{"compound": "NiGeF₆", "space_group": "R3̄, No. 148", "method": "r2SCAN+U", "V/N [Å3/atom]": 11.5}